DFT results

Within MS-B86bl, monoclinic SnZrSe3Te (Pm, monoclinic) is found to have a DOS within ~0.2 eV of EF of 0.166 states/eV per atom.
Within r2SCAN+D3(BJ), BaCu2Bi4 (Cmmm) (+1.6% biaxial strain in the (010) plane, other dimensions held) is found to have a DOS within ~0.2 eV of EF of 0.470 states/eV per atom, a strain-induced change in total energy of 4.317 meV atom⁻¹ and an average of the two in-plane principal stresses (tension taken as positive) of 1.720 GPa.
Cu3Au-type Pt3Ge was studied in r2SCAN+SOC, where its DOS within ~0.2 eV of EF equals 0.383 states/eV per atom.
Within HSE06, Ba6MgCu (I4/mmm) is found to have a DOS within ~0.2 eV of EF of 1.152 states/eV per atom, a modulus of rigidity (Hill average) of 7.65 GPa, a Hill-averaged Young's modulus of 18.58 GPa, a single-crystal elastic constant C11 of 18.97 GPa, a single-crystal elastic constant C12 of 8.08 GPa and a single-crystal elastic constant C13 of 6.35 GPa.
orthorhombic MgWMn2B4 (Pmmm, orthorhombic) (with the lattice vectors of MgCrMn2B4) was studied in PBEsol, where its DOS within ~0.2 eV of EF equals 0.443 states/eV per atom, its modulus of rigidity (Hill average) equals 174.4 GPa, its Hill-averaged Young's modulus equals 431.3 GPa, its Voigt-Reuss-Hill Poisson ratio ν_VRH equals 0.236, its longitudinal sound velocity vl (polycrystalline) equals 7.737 km s⁻¹ and its polycrystalline shear wave velocity equals 4.545 km s⁻¹.
tetragonal Lu2SnO (P4/nmm, tetragonal) (+4.5% uniaxial deformation along [110], cell otherwise fixed) was studied in PBEsol, where its DOS within ~0.2 eV of EF equals 0.162 states/eV per atom, its strain-induced change in total energy equals 23.66 meV atom⁻¹ and its tension-positive uniaxial stress equals 8.178 GPa.
tetragonal Hf4AlCN4 (I4mm, tetragonal) was studied in PBEsol, where its DOS within ~0.2 eV of EF equals 0.214 states/eV per atom.
Within rSCAN, V2Al (I4/mmm) (on the lattice of Nb2Al) is found to have a DOS within ~0.2 eV of EF of 1.075 states/eV per atom and an average Fermi velocity of 2.422 10⁵ m/s.
monoclinic Ru2Ta2C3 (C2/m, monoclinic) (with the lattice vectors of Cr2Ta2C3) was studied in EV93, where its DOS within ~0.2 eV of EF equals 0.482 states/eV per atom.
orthorhombic Li4CoN2 (Immm, orthorhombic) was studied in optB86b-vdW, where its DOS within ~0.2 eV of EF equals 0.549 states/eV per atom, its degree of spin polarisation around EF equals 17.18 % and its maximum site-projected spin moment equals 1.526 μB.
Within PBEsol, rhombohedral V4NbCN4 (R3m, rhombohedral) is found to have a DOS within ~0.2 eV of EF of 0.648 states/eV per atom.
Ti4InPbN2 (P-6m2) (on the lattice of Ti4InGeN2) was studied in optB88-vdW, where its DOS within ~0.2 eV of EF equals 0.683 states/eV per atom.
Within PBEsol, Mo3Ir (Pm-3n) is found to have a DOS within ~0.2 eV of EF of 1.176 states/eV per atom.
tetragonal Ta4V3W (P4/mmm, tetragonal) was studied in r2SCAN-L, where its DOS within ~0.2 eV of EF equals 1.488 states/eV per atom.
trigonal Mo3CrAl2C2 (P3m1, trigonal) (+2.25% shear, axes [1-100] and [11-20]) was studied in PBEsol, where its DOS within ~0.2 eV of EF equals 0.654 states/eV per atom, its strain-induced change in total energy equals 2.683 meV atom⁻¹ and its shear stress equals 2.957 GPa.
monoclinic Ta2Se3 (P2_1/m, monoclinic) (under biaxial strain of +0.75% in the (100) plane) was studied in HSE06, where its DOS within ~0.2 eV of EF equals 0.295 states/eV per atom, its strain-induced change in total energy equals 1.053 meV atom⁻¹ and its average of the two in-plane principal stresses (tension taken as positive) equals 1.045 GPa.
Within PBEsol, tetragonal CaLaZn (I4mm, tetragonal) (+1.6% axial strain in the [100] direction) is found to have a DOS within ~0.2 eV of EF of 0.838 states/eV per atom, an average Fermi velocity of 2.836 10⁵ m/s, a strain-induced change in total energy of 1.096 meV atom⁻¹ and a tension-positive uniaxial stress of 0.741 GPa.
Within r2SCAN, trigonal Ti3Co3Cu4 (P3m1, trigonal) is found to have a DOS within ~0.2 eV of EF of 0.730 states/eV per atom, a degree of spin polarisation around EF of -26.11 % and a maximum site-projected spin moment of 1.898 μB.
Within WC, rhombohedral Au5Ge (R32, rhombohedral) is found to have a DOS within ~0.2 eV of EF of 0.285 states/eV per atom.
Within PBEsol, orthorhombic Hf2PdN (Cmcm, orthorhombic) is found to have a DOS within ~0.2 eV of EF of 0.640 states/eV per atom, a modulus of rigidity (Hill average) of 78.31 GPa, a Hill-averaged Young's modulus of 208.1 GPa, a Voigt-Reuss-Hill Poisson ratio ν_VRH of 0.329, a longitudinal sound velocity vl (polycrystalline) of 4.762 km s⁻¹ and a polycrystalline shear wave velocity of 2.406 km s⁻¹.
Within r2SCAN, Bi-I (+1.5% axial strain in the [11-20] direction) (remark: doubtful: the k-mesh, or the interpolation on it, may be too coarse) is found to have a DOS within ~0.2 eV of EF of 0.073 states/eV per atom.
Within PBEsol, tetragonal NpAsTe (P4/nmm, tetragonal) is found to have a DOS within ~0.2 eV of EF of 2.595 states/eV per atom, a degree of spin polarisation around EF of 92.20 % and a maximum site-projected spin moment of 3.563 μB.
Within r2SCAN, In2ScPd3 (P4/mmm) is found to have a DOS within ~0.2 eV of EF of 0.414 states/eV per atom, a modulus of rigidity (Hill average) of 41.53 GPa, a Hill-averaged Young's modulus of 112.4 GPa, a single-crystal elastic constant C11 of 160.2 GPa, a single-crystal elastic constant C12 of 115.1 GPa and a single-crystal elastic constant C13 of 108.6 GPa.
Within HSEsol, ScIrCo2 (P4/mmm) (on the lattice of ScIrRh2) is found to have a DOS within ~0.2 eV of EF of 0.387 states/eV per atom, a degree of spin polarisation around EF of -54.27 % and a maximum site-projected spin moment of 1.993 μB.
Within PBEsol+SOC, tetragonal NpOSe (P4/nmm, tetragonal) (+2.4% uniaxial deformation along [100], cell otherwise fixed) (remark: doubtful) is found to have a DOS within ~0.2 eV of EF of 1.506 states/eV per atom.
hexagonal TiSe (P6_3/mmc, hexagonal) was studied in PBEsol, where its DOS within ~0.2 eV of EF equals 0.566 states/eV per atom.
Within PBEsol, trigonal Ta4V5 (P-3m1, trigonal) (with the lattice vectors of Ta4Nb5) is found to have a DOS within ~0.2 eV of EF of 1.967 states/eV per atom and a maximum site-projected spin moment of 0.283 μB.
Within SOGGA, Lu2SbO2 (I4/mmm) is found to have a DOS within ~0.2 eV of EF of 0.120 states/eV per atom.
Within r2SCAN, fluorite-type AuAl2 (+2% uniaxial deformation along [110], cell otherwise fixed) is found to have a DOS within ~0.2 eV of EF of 0.296 states/eV per atom, an average Fermi velocity of 11.11 10⁵ m/s, a strain-induced change in total energy of 3.747 meV atom⁻¹ and a tension-positive uniaxial stress of 3.374 GPa.
hexagonal Mo4GaPbC2 (P-6m2, hexagonal) (with the lattice vectors of Mo4GaGeC2) was studied in r2SCAN-L, where its DOS within ~0.2 eV of EF equals 0.538 states/eV per atom.
rhombohedral Hf2Zr2N3 (R3m, rhombohedral) was studied in WC, where its DOS within ~0.2 eV of EF equals 0.641 states/eV per atom.
Within r2SCAN+SOC, rhombohedral KTiTe2 (R3m, rhombohedral) is found to have a DOS within ~0.2 eV of EF of 0.449 states/eV per atom, a maximum site-projected spin moment of 0.937 μB and a largest single-atom μ_orb (magnitude) of 0.020 μB.